We ran HSE06 on a Si vacancy with N in place of C beside it near the interface of SiO2 on the polar faces of 4H-SiC (interface 1 (SiO2 on the silicon face, (0001), of 4H-SiC), 3.2 Å into the 4H-SiC) (remark: one site in one model; a metastable level; the defect moves or rebonds away from this site; includes a wider rearrangement of the stack; its rebonding leaves an atom further out short of a bond; a broken-symmetry spin state; this method missed its lab check) and found that its +1/0 trap level above the valence band edge of 4H-SiC is 0.08 eV.